Simulation summary

reaction SiH2I2* → SiHI2* + H* on Co/Si-terminated CoSi(100) precovered with 1.9 (Cp) per nm², 1.56 nm² surface supercell | rev-vdW-DF2 (remark: not checked against measurements; it may split as it lands) | surface reaction energy ΔE, each adsorbate in its own cell -0.04 eV
the aqueous oxidation of the Si-H bond of SiH(SiH3)(OH)-H (a cluster model of silicon) by peracetic acid, 3 further explicit waters, etchant at 1 mol/L, multistep oxidation | ωB97M-V/SMD//B3LYP-D4 (remark: this method missed its lab check) | ΔG(separated reactants → reactant complex) at 25 °C 18.1 kJ/mol | Gibbs free energy of the first intermediate (adduct) relative to the separated reactants at 25 °C 74.4 kJ/mol | G(TS2, 2 H transfers) − G(separated reactants) at 25 °C 74.5 kJ/mol | second-intermediate free energy referenced to the free reactants (adduct, 25 °C) 29.0 kJ/mol | Gibbs energy of the third transition state relative to the separated reactants (H-O forms, Si-H breaks, O-O breaks and 3 H transfers, 25 °C) 98.2 kJ/mol | ΔGPC relative to isolated reactants (T = 25 °C) -426.1 kJ/mol
vitreous As2Se3, reaction As-Se + HF → As-F + H-Se of one molecule with one As-Se bond, search over bonds of this kind, lowest result | PBE0-D3(BJ) on r²SCAN+rVV10 geometries (remark: the same calculation in r2SCAN+rVV10 missed its lab check on reaction energies; a learned potential made the glass) | energy change on reaction, starting from the free gas and the gas-free glass (negative when favoured) 0.13 eV
clean m-ZrO2(-111), reaction Zr(OiPr)4* + 4 H* (on O) → Zr vacancy holding 4 H + Zr(OiPr)4(g) at a top Zr atom (originally bonded to 6 O), surface unit cell of 1.33 nm² | HSE06-D3(BJ)//r²SCAN+rVV10 (remark: not checked against measurements; a state may be metastable; the last uptake includes an O atom's return to its site) | etch product desorption energy 4.53 eV
N vacancy close to the Si3N4/GaN interface for the two polar orientations of GaN, N-face (000-1) GaN/a-Si3N4 interface 2, site 3.7 Å into the Si3N4, bonded to 3 Si | HSE (remark: one site in one model; includes a wider rearrangement of the stack; the carrier is trapped on other atoms nearby; not converged with the cell's size; this method missed its lab check; includes rebonding) | Franck–Condon (vertical) charge transition level, 0 → -1, above the GaN valence band edge 2.98 eV | E_relax after vertical transition (0 → -1) 1.29 eV | offset ΔQ of the potential energy minima in the configuration coordinate diagram, 0/-1 3.3 amu^½ Å
HF2⁻ attack on a Zr(OH)3-OZr(OH)3 cluster representing ZrO2 with Zr–O bond rupture in aqueous medium, explicit solvation by 2 further H2O, 1 mol dm⁻³ etchant, mechanism in which the metal first coordinates the new ligand | LC-ωPBE-D3(BJ)/SMD//B3LYP-D4 (remark: this method missed its lab check; the metal has fewer neighbors than in many solids, so may react far more easily than its film; the metal may hold too few waters; ωB97M-V's barriers on metals are below measured ones; forms with a further bridge, which can be much lower, were left out) | ΔG‡ at 25 °C (maximum rise in G from the reactants or any prior minimum) 60.4 kJ/mol | decadic logarithm of the Eyring–Polanyi rate per bond in s⁻¹ at 25 °C with etchant at 1 mol dm⁻³ 2.2
the reaction TaCl* → Ta* + Cl* on Al-terminated Al3Ta(110) precovered with 2.9 I per nm², 1.4 nm² cell | RPBE//rev-vdW-DF2 (remark: an adsorbed state may be short-lived) | barrier height from the adsorbed reactant to the transition state 0.41 eV | reverse reaction barrier with respect to separately adsorbed products 0.35 eV
bare (0001) β-Si3N4, Si atom (in C6H14NSi; bonded to 2 H and N, and to N of the surface) of reacted SiH3(NiPr2) (split into C6H14NSi (on N and Si), H (on Si) and 2 × H (on N)), adsorbed at an areal density of 0.67/nm² | r²SCAN ΔSCF on r²SCAN+rVV10 geometries (remark: not checked against measurements; the surface is metastable, as it has a lower form; other products may be lower) | Si 2p3/2 core-electron binding energy shift (ΔCEBE) relative to Si attached to 3 H and N in an isolated SiH3(NiPr2) molecule 0.08 eV | ΔEi of the Si 2p3/2 level w.r.t. Si bonded to 3 H and N in gaseous SiH3(NiPr2) 1.35 eV | Si 2p3/2 CLS final-state contribution (ref. Si bonded to 3 H and N, gaseous SiH3(NiPr2)) -1.27 eV
an extra Mo atom in amorphous Al2SiO5, mean over cells' lowest sites | DD-PBE0 on r²SCAN geometries (remark: not checked against measurements; a learned potential made the glass; this method may prefer other sites) | (2+/0) thermodynamic transition level above the valence band edge 5.20 eV
surface-hydroxylated m-ZrO2(-111) (4.5 OH_br/nm²), O atom (in C3H9NOZr; bonded to H and Zr, and to Zr of the surface) of the adsorbed product of the step (O)2Zr(NEtMe)2* + H2O → (O)2Zr(NEtMe)(OH)* + HNEtMe (earlier: Zr(NEtMe)4 binds at O-H and loses NEtMe as HNEtMe, then the grafted group loses NEtMe as HNEtMe to another O-H), adsorbed at an areal density of 0.75/nm² | r²SCAN on r²SCAN+rVV10 geometries (remark: the product may have lower forms) | Bader charge on O in the ground state -1.30 e | Bader charge of O with the core hole (hole charge included) -0.81 e | Bader electrons gained by the adsorbate upon core-hole creation (overestimates the charge transfer) 0.24
transition state in the aqueous oxidation of the Ge-Ge bond of GeH(GeH3)2-GeH3 (a cluster model of germanium) by H2O2 with HF, 3 further explicit waters, etchant at 1 mol/L, its parts already together, one-step oxidation; at this point: 2 Ge-O bonds form, Ge-Ge breaks, O-O breaks and H transfer | B3LYP-D4/C-PCM | germanium–germanium separation along the bond to the leaving group 2.599 Å | modulus of the imaginary frequency ωi 702 cm-1 | length of the partially formed Ge-O bond 2.418 Å | angle between the incoming and leaving groups at the reaction center 57 deg
amorphous In-Zn oxide (In:Zn = 1:1), O atom (bonded to 2 In and 2 Zn; 3.50 Å from the defect) at interstitial H (charge -1; as a hydroxyl; nearest metals In at 2.2 Å, Zn at 2.3 Å, Zn at 2.3 Å, Zn at 2.5 Å and Zn at 2.8 Å) | r²SCAN (remark: such values missed their lab check; a learned potential made the glass; it may ionize in a larger cell; metals trap two of the electrons, and in HSE06 such forms are almost never as stable as charge +1) | ¹⁷O quadrupolar coupling constant C_Q -3.15 MHz | EFG asymmetry parameter η 0.48
C dangling bond (backed by three C) with added H near the interface of SiO2 on diamond(111), 0.9 Å into the diamond from interface 1 | r²SCAN (remark: one site in one model; a lower structure may be missing; not checked against measurements) | binding energy (positive if bound) relative to interstitial H 3.0 Å into the diamond (Fermi level at the VBM of diamond) 6.02 eV | binding energy (positive if bound) relative to interstitial H 3.0 Å into the diamond (Fermi level at mid-gap of diamond) 6.97 eV | binding energy (positive if bound) relative to interstitial H 3.0 Å into the diamond (Fermi level at the CBM of diamond) 4.28 eV
Ge(100)-2×1 with the dangling bond of every dimer atom saturated by one F, etch step (*Ge)2(*GeF)GeF + Br2(g) → (*Ge)2GeBrF + *GeBrF (Br2 breaking the Ge-Ge dimer bond), 1.28 nm² supercell | RPBE//r²SCAN+rVV10 (remark: not checked against measurements) | adsorption energy E_ads before reaction (negative = exothermic) 0.14 eV | ΔE_rxn from isolated reactants to product -1.68 eV
rutile SnO2 (space group P42/mnm), N on O's site next to N on O's site, charge -1, spin 1/2, about Cs symmetry | PBEsol on HSE06 geometries | summed spin population Σρ(N) 0.93 electrons | summed spin population Σρ(O) 0.08 electrons | summed spin population Σρ(Sn) -0.01 electrons
Mg-substituted wurtzite AlN, 18.8% on cation sites, with 6.25% of N sites vacant to compensate, unstressed, one Al39Mg9N45 SQS, +P to −P along the lowest unconstrained path located, 48 f.u. switched | r²SCAN+rVV10 (remark: not checked against measurements) | ferroelectric switching barrier 70.1 meV per formula unit
gas-phase reaction of RhCl3 with GeH4 giving the oxidative-addition product RhH(GeH3)Cl3 | PBE0-D3(BJ)//ωB97X-D3(BJ) (remark: the same calculation in ωB97M-V missed its lab check on transition metals' reaction enthalpies; a ground state's spin is unsure; a species has a lower, rearranged form) | ΔrH(298 K) -92.0 kJ/mol
alpha-Al2O3 (space group R-3c, no. 167), Y_Al-Y_Al, charge 0, atom: Y with 7 O at 2.06 to 3.04 Å, part of the defect | HSE06 ΔSCF on r²SCAN geometries (remark: such values missed their lab check, which had only other elements) | Y 3d core-level binding energy shift relative to substitutional Y on the Al site in charge state 0 -0.03 eV
O-adsorbed cubic TaN(100) (θ = 7.8 O/nm², initially adsorbate-free surface), surface unit cell of 0.77 nm² | r²SCAN+rVV10 (remark: a rebuilt layer, which a real surface needn't reach; r2SCAN+rVV10's magnetism here may be an artefact; the starting surface has a lower form) | number of back bonds broken in the simulation cell 11
Ti atom dissolved interstitially in amorphous Ir45Ta55, relaxed from the largest voids, site-averaged | RPBE on r²SCAN geometries (remark: not checked against measurements; a learned potential made the glass) | E_sol (ref. bulk Ti) -0.12 eV | insertion energy at the transition state of the easiest hop, with respect to bulk Ti 1.30 eV
cleavage of AlCl3* into AlCl2* + Cl* on an Al3Ti(110) slab terminated by Al and pre-covered by 3.6 CH3CH(CH3)O per nm², 1.4 nm² surface supercell | harmonic transition-state theory on rev-vdW-DF2 (remark: this method missed its lab check on clean surfaces' barriers; the layer rearranges into a higher form than its reference, and a lower one may exist; an adsorbed state may be short-lived; no saddle was found on the path; may be too fast, as any rise to the separated fragments isn't counted) | lg(k_fwd/s⁻¹) at 200 °C 11.2 | lg(k_fwd/s⁻¹) at 300 °C 11.6 | lg(k_fwd/s⁻¹) at 400 °C 11.8
single W adatom on Ta(110) with Bi in a quarter of its top layer | GGA-PBEsol (remark: not checked against measurements; the adatom is metastable, as it's lower once it enters or rearranges the surface; it may sink or react before it hops; probably depends on the cell's size; the added element's arrangement is assumed) | minimum activation energy for surface diffusion by hopping 1.115 eV | Ea for exchange with a surface atom 0.319 eV
am-HfO2 with a surface OH concentration of 6.7 per nm², surface Hf atom (bonded to 6 O, and to F of the adsorbate; 3.3 Å below the adsorbate-free surface's top heavy atom) beside intact adsorbed CH2F2, adsorbed at an areal density of 0.84/nm² | PBEsol ΔSCF on r²SCAN+rVV10 geometries (remark: its lab check passed, but had no case like this; one small patch, and a learned potential made the glass; less sure for a transition metal in a compound) | Hf 4f7/2 core-level shift with respect to the substrate line 0.32 eV
amorphous ternary oxide containing indium and gallium in a mole ratio of 1 to 5, metal with a share of the trapped electrons at an O vacancy holding one H (charge -1; with two electrons trapped on metals) | r²SCAN ΔSCF (remark: not checked against measurements; a learned potential made the glass; without the cell's charged background, about 0.2 eV higher per unit of positive charge; some sites may ionize in a larger cell; some sites include a lasting rearrangement of the glass; most sites are probably less stable than at charge +1) | average In 3d chemical shift at 13 indium sites from the mean indium binding energy in the defect-free film -0.50 eV | ΔEB(In 3d) relative to the In average in the defect-free film (minimum of 13 In sites) -1.06 eV | In 3d core-level shift (CLS) from the mean In 3d BE of the defect-free film, maximum across the 13 sites that are In 0.02 eV
oxygen vacancy (V_O) in amorphous gallium zinc oxide with Ga:Zn = 1:5, sample #1, 150 atoms | r²SCAN + transition-state theory (remark: a learned potential made the glass; not checked against measurements) | log10 of the defect diffusion coefficient in cm²/s for charge state +2 at 100 °C -20.5 | log10 of the defect diffusion coefficient in cm²/s for charge state +2 at 200 °C -16.5 | log10 of the defect diffusion coefficient in cm²/s for charge state +2 at 300 °C -13.8 | log10 of the defect diffusion coefficient in cm²/s for charge state +2 at 400 °C -12.0
fluorite CaF2, point defect Pt_i | r²SCAN with HSE06 band edges (remark: a lower state may be missing; the guest may have taken a host atom's site; spin-orbit coupling matters here, and is left out; less sure for a partly filled d or f shell; an unsure finite-size correction; the host's gap may be too narrow) | (3+/2+) thermodynamic transition level above the valence band edge 2.06 eV | (3+/2+) thermodynamic transition level below the conduction band edge 7.38 eV
Si(001)-(2×1):Cl surface with SB steps of the rebonded type, bare only at the reaction site, reaction H* + H* → H2(g) (recombinative desorption) at two neighbouring rebonded atoms at a step's foot (Si-H and Ge-H), surface cell area 4.73 nm² | transition-state theory on HSE06-D3(BJ)//r²SCAN+rVV10 (remark: r2SCAN+rVV10 missed its lab check on barriers) | base-10 logarithm of the barrier-crossing rate constant in s⁻¹ at 400 °C -0.4 | base-10 logarithm of the barrier-crossing rate constant in s⁻¹ at 600 °C 3.0 | base-10 logarithm of the barrier-crossing rate constant in s⁻¹ at 800 °C 5.2 | base-10 logarithm of the barrier-crossing rate constant in s⁻¹ at 1000 °C 6.6
amorphous-phase Ga2O3, O atom (bonded to 3 Ga; 3.97 Å from the defect) at an O vacancy (charge +2; the missing O was bonded to 4 Ga; nearest metals Ga at 2.1 Å, Ga at 2.2 Å, Ga at 2.3 Å, Ga at 2.5 Å and Ga at 3.4 Å) | r²SCAN (remark: not checked against measurements; a learned potential made the glass; without the cell's charged background, about 0.2 eV higher per unit of positive charge; with the core hole its sign may differ) | initial-state O 1s binding energy relative to the average for oxygen in the defect-free film 0.38 eV | defect-induced initial-state shift in the O 1s binding energy of the same atom 0.50 eV
antipolar o-phase of Hf0.5Zr0.5O2 with space group P 2_1/b 2_1/c 2_1/a (Pbca), Hf16Zr16O64 SQS supercell, one configuration, matched to the polar phase's (101) plane at -1% biaxial strain, own lowest-energy orientation | r²SCAN+rVV10 (remark: not checked against measurements) | shortest lattice parameter of the pseudocubic cell 4.989 Å | intermediate axis length of the pseudocubic unit cell 5.056 Å | max(apc, bpc, cpc) 5.233 Å
monoclinic GaAl7N8 (space group Cm, no. 8), point defect Sr_Al, atomically ordered alloy, substitution at the 2a Wyckoff site, 4 neighbouring N atoms, average site–N distance 1.90 Å | HSE (remark: a lower state may be missing; not checked against measurements) | ZPL (e⁻ capture at q = 0) 3.90 eV | relaxation energy for electron capture in charge state 0 0.82 eV | average phonon energy for electron capture in charge state 0 68 meV | lower bound on the electron–phonon coupling strength (Huang–Rhys S) for electron capture at defect charge 0 12.1 | classical activation energy for non-radiative electron capture by a centre of charge 0 2.88 eV | emission maximum assuming radiative electron capture by a center of charge 0 3.08 eV
B1 MgO in which 2 Mg atoms are replaced by Al and 2 more by Li, in 16 formula units, lowest-energy arrangement found, stress-free, space group P4/mmm, pseudocubic axes with a ≤ b ≤ c, single domain at 0 K, clamped strain | GGA-PBEsol (remark: the same calculation in r2SCAN+rVV10 missed its lab check; r2SCAN+rVV10 misses the rise in permittivity seen in real (Be,Mg)O films) | ⟨εs⟩ 13.5 | εa(0) 17.1 | static relative permittivity along the b axis 11.7 | c-axis static dielectric constant 11.7
hexagonal WS2 (space group P63/mmc, no. 194), 2H phase, stretched in the [0001] direction, transverse and shear stresses relaxed | r²SCAN+rVV10 | ε_trans (⊥ load, ⊥ [2-1-10]) at ε_axial = +1% 0.0 % | ε_trans (⊥ load, ⊥ [2-1-10]) at ε_axial = +2.5% -0.1 % | ε_trans (⊥ load, ⊥ [2-1-10]) at ε_axial = +5% -0.1 % | ε_trans (⊥ load, ⊥ [2-1-10]) at ε_axial = +7.5% -0.1 % | ε_trans (⊥ load, ⊥ [2-1-10]) at ε_axial = +8.8% -0.1 % | ε_trans (⊥ load, ⊥ [2-1-10]) at ε_axial = +10% -0.1 %